Calculated properties

PBEsol predicts that trigonal ordered Cd₀.₃₇₅Zn₀.₆₂₅S (space group P3m1) has an enthalpy of formation of -0.71 eV per atom.